Simulation summary

When Nb2TaMo (Fm-3m) is calculated with r²SCAN, the bulk modulus B0 is 206 GPa.